First-principles data

When CsBr2F (P4/mmm) (+1% biaxial strain in the (001) plane) is calculated with HSE06@PBE, the computed direct band gap is 3.179 eV. When ZnCS3 (R-3c) is calculated with DFT-r2SCAN, the reciprocal of the direction-averaged inverse hole effective mass is 0.781 m0.